First-principles data

Task: estimate the r²SCAN result for Cu3Pd13S7 (R3m).
Answer: bulk resistivity times mean free path along the axis where the product is largest 40.5 ×10⁻¹⁶ Ω m²

Task: estimate the r2SCAN+rVV10 result for Na2LiSnBr6 (R3).
Answer: m* of holes parallel to the (001) plane 6.0 m_e